Computed values

HSE06 on r²SCAN geometries gives an O atom (bonded to 4 In at 2.12 to 2.27 Å) in amorphous InGaZnO_x (In/Ga/Zn molar ratio 10/1/1) (defect-free, quenched sample 5) (remark: such values missed their lab check; a learned potential made the glass; the sign means little, as η is near 1) a ¹⁷O quadrupolar coupling constant C_Q of 3.30 MHz. LAK on r²SCAN geometries predicts that an O atom (bonded to 3 Ga; 2.93 Å from the defect) at an O vacancy (charge +2; the missing O was bonded to 3 Ga; nearest metals Ga at 1.9 Å, Ga at 2.2 Å, Ga at 2.3 Å, Ga at 3.0 Å and Ga at 3.5 Å) in amorphous Ga-Zn oxide (Ga:Zn = 5:1) (remark: such values missed their lab check; a learned potential made the glass) has a ¹⁷O quadrupolar coupling constant C_Q of 4.72 MHz.